Calculated properties

Mg₄CuZn (100) surface (space group I422), 13.1-Å-thick slab / PBEsol / surface formation energy: 1.03 J m⁻²
K₂N₂Cl (010) surface (space group C2/m), 12.6-Å-thick slab / HSE06 (remark: doubtful: it includes the strain energy of another functional's geometry) / surface formation energy: 0.22 J m⁻²
In₂Se (101̄0) surface (space group P3̄m1), 10.5-Å-thick slab / PET-MAD-S 1.6 (machine-learned potential) / surface formation energy: 0.29 J m⁻²
Fe2Co5Ge (space group Pbam), (100) surface, 9.7 Å film / PBEsol / surface formation energy: 2.67 J m⁻²
HfSeTe (110) surface (space group F4̄3m), 11.0-Å-thick slab / PBEsol / surface formation energy: 0.44 J m⁻²
L12-ordered CoPt₃ (111) surface, 8.8-Å-thick slab / optB88-vdW (remark: doubtful: it includes the strain energy of another functional's geometry) / surface formation energy: 1.98 J m⁻²
Ta₄W₅ (101̄0) surface (space group P3̄m1), 15.7-Å-thick slab / r2SCAN / surface formation energy: 3.54 J m⁻²
Cs₂SrZn₂Se₄ (010) surface (space group C2/m), 8.5-Å-thick slab / PBEsol / surface formation energy: 0.45 J m⁻²
LiYCu₂P₂ (101̄0) surface (space group P3̄m1), 3.4-Å-thick slab / optB88-vdW (remark: doubtful: it includes the strain energy of another functional's geometry) / surface formation energy: 1.72 J m⁻²
IrNiCu₂ (110) surface (space group P4mm), 3.7-Å-thick slab / r2SCAN / surface formation energy: 2.26 J m⁻²
LaYO₂Te (100) surface (space group I4mm), 6.0-Å-thick slab / PBEsol / surface formation energy: 1.25 J m⁻²
HgMgTe₂ (112̄0) surface (space group R3m), 9.2-Å-thick slab / revTPSS (remark: doubtful: it includes the strain energy of another functional's geometry) / surface formation energy: 0.21 J m⁻²
MgAg2Cu (space group I4/mmm), (100) surface, 8.0 Å film / r2SCAN+D3(BJ) / surface formation energy: 1.46 J m⁻²
Co₃GaAl₂ (110) surface (space group P4/mmm), 8.0-Å-thick slab / HSE06 (remark: doubtful: it includes the strain energy of another functional's geometry) / surface formation energy: 2.26 J m⁻²
CdInPSe (112̄0) surface (space group R3m), 4.2-Å-thick slab / r2SCAN / surface formation energy: 0.44 J m⁻²
double perovskite Ca₂ScOsO₆ (010) surface, 11.2-Å-thick slab / HISS (remark: not the ground state; doubtful: it includes the strain energy of another functional's geometry) / surface formation energy: 1.66 J m⁻²